[vdW-DF2] Cl atom adsorbed on the clean Re(0001) surface, adsorbate surface density 0.95 × 10¹⁸ m⁻²: closest bonding distance of adsorbate Cl to surface Re = 2.63 angstrom